Crystal & Space group & Theory & Mean formation energy of a set of vacancies (RPA-corrected) [eV] \\
\hline
B20 CoSi & P2$_{1}$3 & r2SCAN with the RPA's correction & 1.06 \\
tetragonal YCo$_{2}$Si$_{2}$ & I4/mmm & r2SCAN with the RPA's correction & 2.38 \\